When BeTe (space group F-43m) (+2.25% shear strain between [110] and [001]) is calculated with DFT-PBEsol, the lowest optical phonon at the zone centre (negative if imaginary) is 466.1 cm⁻¹. We ran DFT-HSE06 on potassium niobate (KNbO$_3$) (space group P4mm, tetragonal) (-4.5% axial strain in the [001] direction) (remark: doubtful: two programs disagree under PBEsol) and found that its mean distance to the nearest neighbour is 2.148 Å and its shortest distance from O to its first shell of neighbours is 1.975 Å. When Ti$_3$Co$_6$NiPt$_2$ (space group C2/m, monoclinic) is calculated with EAM (force field) (remark: doubtful: it relaxed to a cell whose proportions differ from the given one's by over 8%), the shear modulus (Hill average) is 55.98 GPa, the Young's modulus (Hill average) is 151.7 GPa, the highest zone-centre vibration of the computed cell is 321.2 cm⁻¹, the energy of mixing from TiCo2Pt and TiCo2Ni in the P4/mmm structure is -0.575 meV/atom, the Poisson's ratio (Hill average) is 0.354 and the longitudinal speed of sound in a polycrystal is 4.983 km/s. When Cs2CaCd2S4 (space group C2/m) (on the lattice of Cs2CaCd2Se4) is calculated with DFT-r2SCAN, the mean distance to the nearest neighbour is 2.849 Å and the mean distance from the S site to its first shell of neighbours is 2.607 Å. When Al3InSe4 (space group Pm-3m) (+1.6% uniaxial strain along [110]) is calculated with DFT-r2SCAN, the energy relative to the unstrained cell is 1.090 meV/atom and the uniaxial stress, positive in tension is 0.879 GPa. When Ca$_3$Cu$_2$Zn$_2$P$_4$ (space group P$\bar{3}$m1, trigonal) (-4.5% axial strain in the [0001] direction) is calculated with PET-MAD-S 1.6 (machine-learned potential), the lowest optical phonon at the zone centre (negative if imaginary) is 61.17 cm⁻¹. When In$_4$SeS$_3$ (space group Cm, monoclinic) ((100) in-plane biaxial strain of +0.5%) is calculated with vdW-DF3-opt2, the calculated band gap is 0.44 eV. We ran r²SCANh on B3As2Sb (space group Imm2) (+2.4% biaxial strain in the (010) plane, other dimensions held) and found that its calculated smallest direct gap is 2.070 eV. When Rb$_2$Zn$_2$OSe$_2$ (space group C2/m, monoclinic) (-2% axial strain in the [100] direction) is calculated with DFT-HSE06, the calculated smallest direct gap is 3.118 eV. When Hg3CdSeTe3 (space group Pmm2) (on the lattice of Hg3ZnSeTe3) is calculated with PET-MAD-S 1.6+D3(BJ) (machine-learned potential) (remark: without LO-TO splitting), the highest zone-center phonon is 179 cm-1. When LaPd$_2$In (space group R$\bar{3}$m, rhombohedral) is calculated with DFT-HSE06, the elastic Debye temperature is 224.4 K. We ran MACE-MPA-0 (machine-learned potential) on Cu2GaScTe4 (space group I-4) and found that its shear modulus (Hill average) is 12.42 GPa, its Young's modulus (Hill average) is 34.10 GPa, its elastic constant C11 is 53.70 GPa, its elastic constant C12 is 38.82 GPa, its elastic constant C13 is 39.90 GPa and its elastic constant C33 is 57.13 GPa. We ran PET-OMAD-S (machine-learned potential) on B$_3$NP$_2$ (space group Imm2, orthorhombic) (+3.6% axial strain in the [001] direction) and found that its volume is 9.7 Å³/atom. When MgSc$_2$GeO$_6$ (space group P$\bar{3}$m1, trigonal) ((0001) biaxial strain, ε$_∥$ = +1.6%, ε$_⊥$ = 0) is calculated with DFT-PBEsol, the lowest optical phonon at the zone centre (negative if imaginary) is 57.75 cm⁻¹. We ran SevenNet-0 (machine-learned potential) on Al$_8$P$_4$As$_3$Sb (space group P3m1, trigonal) (-1.5% axial strain in the [11$\bar{2}$0] direction) and found that its energy relative to the unstrained cell is 1.396 meV/atom and its uniaxial stress, positive in tension is -1.297 GPa. When YZrTi$_2$P$_2$ (space group I4mm, tetragonal) (keeping the ScZrTi$_2$P$_2$ lattice) is calculated with DFT-PBEsol, the density of states within about 0.2 eV of the Fermi level is 0.698 states/eV per atom.